Computed values

r2SCAN+D3(BJ) gives a neutral Pt vacancy defect (Vac_Pt) in rhombohedral PtPdAgB (R3m, no. 160) (28-atom simulation cell, with respect to the elemental phases) a defect formation enthalpy ΔHf of 1.53 eV.